DFT results

According to r²SCAN, CoMn₃ in P4/mmm, #123 has a crystallographic density D_x of 7.19 g/cm³, an E_compound − E_competing phases of 73 meV/atom, an E_coh of 3.70 eV atom⁻¹ and a N(E_F) of 0.67 per eV per atom.
At the GGA-PBEsol level, RbCuSe in Pnma shows a crystallographic density D_x of 4.67 g/cm³ and an E_compound − E_competing phases of 9 meV/atom.
In experiments on SiN (phase not stated), the density is 3.17 g/cm³ (silicocyanogen, (Si2N2)x). According to r²SCAN, SiN (silicon mononitride) in Pbca, #61 has a crystallographic density D_x of 2.96 g/cm³, an E_compound − E_competing phases of 155 meV/atom and an E_coh of 5.70 eV atom⁻¹.
According to r2SCAN+rVV10, Cl₄GeRb₂ in Pnma, #62 has a crystallographic density D_x of 3.04 g/cm³, an E_compound − E_competing phases of 5 meV/atom and an E_coh of 3.33 eV atom⁻¹.
According to HSEsol, Pb29TeSe30 in P4/m has a crystallographic density D_x of 8.34 g/cm³ and an E_compound − E_competing phases of 19 meV/atom.
According to r2SCAN+rVV10, B₈EuF₃₂Mg₃ in P1̄, #2 has a crystallographic density D_x of 3.03 g/cm³ and an E_coh of 5.30 eV atom⁻¹.
At the r²SCAN level, Al₂Ge₂Mg in P3̄m1, #164 shows a crystallographic density D_x of 3.79 g/cm³, an E_compound − E_competing phases of -26 meV/atom, an E_coh of 3.46 eV atom⁻¹ and a N(E_F) of 0.09 per eV per atom.
According to r2SCAN+U+rVV10, cubic stannous tungstate has a crystallographic density D_x of 6.43 g/cm³ and an E_compound − E_competing phases of 84 meV/atom.